Heusler TiCu2Al (+3% [110] uniaxial strain) was studied in vdW-DF2, where its lowest optical phonon at the zone centre (negative if imaginary) equals 124.7 cm⁻¹.
Within GAM, Al4As3Bi in P-43m (in the Ga4As3Bi lattice) is found to have a lowest optical phonon at the zone centre (negative if imaginary) of 76.09 cm⁻¹.
hafnium(IV) oxide in P-3m1 was studied in HSE06+D3(BJ), where its lowest optical phonon at the zone centre (negative if imaginary) equals 295.4 cm⁻¹.
Within PET-OMAD-S (machine-learned potential), RbLiWO4 in I-4 (-1.2% [001] uniaxial strain) is found to have a lowest optical phonon at the zone centre (negative if imaginary) of 70.91 cm⁻¹.
Within DFT-r2SCAN, InGaAs2 in P3m1 is found to have a lowest optical phonon at the zone centre (negative if imaginary) of 31.83 cm⁻¹, a mean lattice thermal conductivity at 300 K of 14.72 W/(m K), a lattice thermal conductivity across the c axis at 300 K of 16.72 W/(m K) and a mean lattice thermal conductivity at 300 K with a single isotope of each element of 14.83 W/(m K). Experiment gives In0.5Ga0.5As (alloy, F-43m) a thermal conductivity of 0.05 W/(cm K) (polycrystal, lattice part, minimum of the alloy series).
Zn3GeN in Pm-3m was studied in DFT-HSE06, where its lowest optical phonon at the zone centre (negative if imaginary) equals -63.38 cm⁻¹.
Within DFT-r2SCAN, VB4 in Immm is found to have a lowest optical phonon at the zone centre (negative if imaginary) of 406.1 cm⁻¹.
Y2Ru2Zn in Immm ([010]–[100] shear strain: +2.4%) was studied in DFT-r2SCAN, where its lowest optical phonon at the zone centre (negative if imaginary) equals 104.6 cm⁻¹.